## ordered W₀.₅Mo₀.₅N [#44], (100) face, 7.2-Å-thick slab
PBEsol results
remark: doubtful: it includes the strain energy of another functional's geometry
surface energy σ: 2.42 J m⁻²

## SnO [#31], atomically thin sheet, number of layers: 2
PBE+D3(BJ) results
valence band maximum below the vacuum level: 5.13 eV
experimental value: SnO (P4/nmm): ionisation energy = 4.65 eV (film, p-type, measured in air, photoelectron spectroscopy in air)